Calculated properties

- YZr2Cu4Si4 (Immm): r²SCAN reflectance at 450 nm 52 %, reflectance at 550 nm 50 %, reflectance at 633 nm 53 %, reflectance at 650 nm 53 %
- cubic praseodymium platinum antimonide Pr₃Pt₃Sb₄ (I4̄3d): r²SCAN reflectance at 450 nm 41 %, reflectance at 550 nm 43 %, reflectance at 633 nm 38 %, reflectance at 650 nm 37 %
- tetragonal barium palladium gallium germanide Ba₂PdGa₄Ge₃ (P4̄m2): r²SCAN reflectance at 450 nm 56 %, reflectance at 550 nm 54 %, reflectance at 633 nm 55 %, reflectance at 650 nm 54 %
- tetragonal CaY₂Zn intermetallic (P4/mmm): r²SCAN reflectance at 450 nm 48 %, reflectance at 550 nm 63 %, reflectance at 633 nm 61 %, reflectance at 650 nm 61 %
- monoclinic Y₆Te₂S (C2/m): r2SCAN+rVV10 reflectance at 450 nm 37 %, reflectance at 550 nm 46 %, reflectance at 633 nm 49 %, reflectance at 650 nm 49 %
- orthorhombic BaMgGaAl₂ intermetallic (Imm2): r²SCAN reflectance at 450 nm 58 %, reflectance at 550 nm 54 %, reflectance at 633 nm 55 %, reflectance at 650 nm 55 %
- Pt2CuZn (Fm-3m): r²SCAN reflectance at 450 nm 54 %, reflectance at 550 nm 60 %, reflectance at 633 nm 59 %, reflectance at 650 nm 59 %
- orthorhombic Ti₂NbIn intermetallic (Cmcm): r²SCAN reflectance at 450 nm 50 %, reflectance at 550 nm 53 %, reflectance at 633 nm 52 %, reflectance at 650 nm 53 %